Within B2GP-PLYP-D3(BJ)//ωB97X-D3(BJ), the gas-phase dissociative electron attachment e⁻ + TaOF2 → TaF2 + O⁻ (remark: not checked against measurements; a ground state's spin is unsure) is found to have a thermochemical onset at 0 K of 6.77 eV.

Within CCSD(T)//ωB97X-D3(BJ), the gas-phase dissociative electron attachment e⁻ + ScMe2(OH) → ScMe(OH) + CH3⁻ (remark: not checked against measurements) is found to have a thermochemical onset at 0 K of 2.98 eV.

the gas-phase dissociative ionization e⁻ + CoF(CO)3 → CoF(CO)2⁺ + CO + 2 e⁻ was studied in PBE0-D3(BJ)//ωB97X-D3(BJ) (remark: not checked against measurements; a ground state's spin is unsure), where its thermochemical onset at 0 K equals 9.46 eV.

the gas-phase dissociative ionization e⁻ + MoCpMe(CO) → MoCp(CO)⁺ + CH3 + 2 e⁻ was studied in PBE0-D3(BJ)//ωB97X-D3(BJ) (remark: not checked against measurements; a ground state's spin is unsure), where its thermochemical onset at 0 K equals 8.80 eV.

Within B2GP-PLYP-D3(BJ)//ωB97X-D3(BJ), the gas-phase ion-pair formation e⁻ + SiH2(PMe3) → SiH2⁻ + PMe3⁺ + e⁻ (remark: not checked against measurements) is found to have a thermochemical onset at 0 K of 8.35 eV.

Within ωB97M-V//ωB97X-D3(BJ), the gas-phase DEA pathway of Pd(PF3)3 with Pd(PF3)2⁻ as the ionic fragment and PF3 as the neutral fragment (remark: not checked against measurements) is found to have a thermochemical onset at 0 K of 0.28 eV.

the gas-phase dissociative ionization e⁻ + P(SiH3) → P + SiH3⁺ + 2 e⁻ was studied in PBE0-D3(BJ)//ωB97X-D3(BJ) (remark: not checked against measurements), where its thermochemical onset at 0 K equals 10.92 eV.

the gas-phase dissociative electron attachment e⁻ + SeH(SiMe3) → Se(SiMe3) + H⁻ was studied in CCSD(T)//ωB97X-D3(BJ) (remark: not checked against measurements), where its thermochemical onset at 0 K equals 2.57 eV.

the gas-phase electron-impact dissociative ionization SiHBr2I + e⁻ → Br⁺ + SiHBrI + 2e⁻ was studied in CCSD(T)//ωB97X-D3(BJ) (remark: not checked against measurements), where its thermochemical onset at 0 K equals 15.46 eV.

Within CCSD(T)//ωB97X-D3(BJ), the gas-phase ion-pair formation e⁻ + HfH(vinyl)3 → Hf(vinyl)3⁺ + H⁻ + e⁻ (remark: not checked against measurements) is found to have a thermochemical onset at 0 K of 8.30 eV.

Within r²SCAN-D4//ωB97X-D3(BJ), the gas-phase dissociative ionization e⁻ + SnH2(tBu) → SnH(tBu)⁺ + H + 2 e⁻ (remark: not checked against measurements) is found to have a thermochemical onset at 0 K of 9.36 eV.

Within CCSD(T)//ωB97X-D3(BJ), the gas-phase dissociative ionization e⁻ + In(OEt) → In⁺ + OEt + 2 e⁻ (remark: not checked against measurements; a structure keeps a stray imaginary mode) is found to have a thermochemical onset at 0 K of 9.22 eV.

Within r²SCAN-D4//ωB97X-D3(BJ), the gas-phase dissociative ionization e⁻ + Sn(NEtMe)4 → Sn(NEtMe)3⁺ + NEtMe + 2 e⁻ (remark: not checked against measurements) is found to have a thermochemical onset at 0 K of 8.17 eV.

the gas-phase dissociative electron attachment e⁻ + Co(NH2)(chd) → Co(chd)⁻ + NH2 (chd: 1,3-cyclohexadiene) was studied in r²SCAN-D4//ωB97X-D3(BJ) (remark: not checked against measurements; a ground state's spin is unsure), where its thermochemical onset at 0 K equals 2.97 eV.

Within PBE0-D3(BJ)//ωB97X-D3(BJ), the gas-phase dissociative ionization e⁻ + SbH2(iPr) → SbH2 + iPr⁺ + 2 e⁻ (remark: not checked against measurements) is found to have a thermochemical onset at 0 K of 9.41 eV.

Within PBE0-D3(BJ)//ωB97X-D3(BJ), the gas-phase dissociative ionization e⁻ + AlMe2(NEtMe) → AlMe(NEtMe)⁺ + CH3 + 2 e⁻ (remark: not checked against measurements) is found to have a thermochemical onset at 0 K of 9.33 eV.

Within ωB97M-V//ωB97X-D3(BJ), the gas-phase ion-pair formation e⁻ + ZnMe(NEt2) → ZnMe⁻ + NEt2⁺ (rearranged) + e⁻ (remark: not checked against measurements) is found to have a thermochemical onset at 0 K of 7.34 eV.

Within ωB97M-V//ωB97X-D3(BJ), the reaction MoO2Cl(g) + e⁻ → MoOCl⁺(g) + O(g) + 2e⁻ (remark: not checked against measurements; unsure, as CCSD(T) disagrees) is found to have a thermochemical onset at 0 K of 14.31 eV.

the gas-phase ion-pair formation e⁻ + PCl2(NHMe) → PCl2⁻ + NHMe⁺ (rearranged) + e⁻ was studied in CCSD(T)//ωB97X-D3(BJ) (remark: not checked against measurements), where its thermochemical onset at 0 K equals 7.66 eV.

the gas-phase ion-pair formation e⁻ + MoO2(NMe2) → MoO(NMe2)⁺ + O⁻ + e⁻ was studied in PBE0-D3(BJ)//ωB97X-D3(BJ) (remark: not checked against measurements), where its thermochemical onset at 0 K equals 12.26 eV.

Within ωB97M-V//ωB97X-D3(BJ), gas-phase I⁺ formation via e⁻ + OsI → Os + I⁺ + 2e⁻ (remark: not checked against measurements; includes a large, rough spin-orbit shift) is found to have a thermochemical onset at 0 K of 12.65 eV.

the gas-phase dissociative electron attachment e⁻ + Co(allyl)(CO)3 → Co(CO)3⁻ + allyl was studied in ωB97M-V//ωB97X-D3(BJ) (remark: not checked against measurements; far from the other functionals; the double hybrid and the other functionals disagree), where its thermochemical onset at 0 K equals 0.84 eV.

Within CCSD(T)//ωB97X-D3(BJ), gas-phase negative ion formation via e⁻ + IrO2I → IrO2 + I⁻ (remark: not checked against measurements; some of this molecule's thresholds have a large triples correction) is found to have a thermochemical onset at 0 K of -0.38 eV.

Within r²SCAN-D4//ωB97X-D3(BJ), the gas-phase electron-impact dissociative ionization SF2Cl + e⁻ → Cl⁺ + SF2 + 2e⁻ (remark: not checked against measurements) is found to have a thermochemical onset at 0 K of 14.61 eV.

the gas-phase dissociative ionization e⁻ + LiMe → Li⁺ + CH3 + 2 e⁻ was studied in PBE0-D3(BJ)//ωB97X-D3(BJ) (remark: not checked against measurements), where its thermochemical onset at 0 K equals 7.41 eV.

the gas-phase dissociative ionization e⁻ + PCl2(NHMe) → PCl(NHMe) + Cl⁺ + 2 e⁻ was studied in B2GP-PLYP-D3(BJ)//ωB97X-D3(BJ) (remark: not checked against measurements), where its thermochemical onset at 0 K equals 16.32 eV.

gas-phase negative ion formation via e⁻ + CFCl2Br → CFCl2 + Br⁻ was studied in ωB97M-V//ωB97X-D3(BJ) (remark: not checked against measurements), where its thermochemical onset at 0 K equals -0.75 eV.

the gas-phase dissociative electron attachment e⁻ + BMeEt → BMe + C2H5⁻ was studied in PBE0-D3(BJ)//ωB97X-D3(BJ) (remark: not checked against measurements), where its thermochemical onset at 0 K equals 3.66 eV.

Within CCSD(T)//ωB97X-D3(BJ), the reaction CF2I(g) + e⁻ → CF2⁺(g) + I(g) + 2e⁻ (remark: not checked against measurements) is found to have a thermochemical onset at 0 K of 12.08 eV.

the gas-phase dissociative ionization e⁻ + Sn(OMe) → Sn + OCH3⁺ (rearranged) + 2 e⁻ was studied in CCSD(T)//ωB97X-D3(BJ) (remark: not checked against measurements; an atom's spin-orbit lowering may be too small), where its thermochemical onset at 0 K equals 10.32 eV.

the gas-phase dissociative electron attachment e⁻ + BMe2F → BMe2⁻ + F was studied in CCSD(T)//ωB97X-D3(BJ) (remark: not checked against measurements), where its thermochemical onset at 0 K equals 7.14 eV.

the dissociative (e,2e) ionization of gas-phase Te(SH) to SH⁺ and neutral Te was studied in PBE0-D3(BJ)//ωB97X-D3(BJ) (remark: not checked against measurements), where its thermochemical onset at 0 K equals 12.75 eV.